crystal; system; method; remark; result
clean W(110); "(cyclopentadienyl)tris(dimethylamido)hafnium adsorbed on a full inhibitor layer of hexafluoroacetylacetone (enol) (bound by Hhfac → C5HO2F6* + ½ H2; 2.0 per nm²), less one molecule per cell,, supercell area of 1.48 nm²"; transition-state theory on r2SCAN+rVV10; "not checked against measurements; with estimated vibrations"; "Arrhenius activation energy of molecular desorption (250 °C) 2.84 eV; log10 of the prefactor of molecular desorption in s⁻¹ (250 °C) 24.0; log10 of the rate constant of molecular desorption in s⁻¹ (150 °C) -9.8; log10 of the rate constant of molecular desorption in s⁻¹ (250 °C) -3.3; log10 of the rate constant of molecular desorption in s⁻¹ (350 °C) 1.0"
amorphous Al2O3 with 7.2 OH per nm²; "WF6 adsorbed on a full inhibitor layer of bis(dimethylamino)dimethylsilane (bound by SiMe2(NMe2)2 + H* → SiC4H12N* + C2H7N; 1.8 per nm²), less one molecule per cell,, 1.11 nm² cell"; transition-state theory on HSE06-D3(BJ)//r2SCAN+rVV10; "not checked against measurements; one patch of a glass that a learned potential made; the slab has a lower form; with estimated vibrations"; "Arrhenius activation energy of molecular desorption (400 °C) 1.00 eV; log10 of the rate constant of molecular desorption in s⁻¹ (250 °C) 8.1; log10 of the rate constant of molecular desorption in s⁻¹ (400 °C) 10.2; log10 of the rate constant of molecular desorption in s⁻¹ (550 °C) 11.6"
clean Ru(0001); "NH3 adsorbed on a full inhibitor layer of (dimethylamino)trimethylsilane (bound by SiMe3(NMe2) → SiC5H14N* + ½ H2; 1.9 per nm²), supercell area of 1.57 nm²"; transition-state theory on r2SCAN+rVV10; this method missed its lab check on layers' densities and losses; "Arrhenius activation energy of molecular desorption (250 °C) 0.71 eV; log10 of the prefactor of molecular desorption in s⁻¹ (250 °C) 16.4; log10 of the rate constant of molecular desorption in s⁻¹ (150 °C) 7.9; log10 of the rate constant of molecular desorption in s⁻¹ (250 °C) 9.6; log10 of the rate constant of molecular desorption in s⁻¹ (350 °C) 10.6; log10 of the rate constant of molecular desorption in s⁻¹ (450 °C) 11.4"
SiOCH model surface of methylated a-SiO2 (2.8 Si-CH3/nm², 1.4 OH/nm²); bis(tert-butylimido)bis(dimethylamido)molybdenum adsorbed, supercell area of 1.45 nm²; transition-state theory on rev-vdW-DF2//r2SCAN+rVV10; "not checked against measurements; one patch of a glass that a learned potential made; the slab may have a lower form"; "Arrhenius activation energy of molecular desorption (250 °C) 0.87 eV; log10 of the rate constant of molecular desorption in s⁻¹ (150 °C) 9.8; log10 of the rate constant of molecular desorption in s⁻¹ (250 °C) 11.8"